DFT results

We ran HSE06@PBE on Ge3Si3N8 [#146] (-3.6% isotropic strain within the (0001) plane) and found that its computed Eg^dir is 4.835 eV.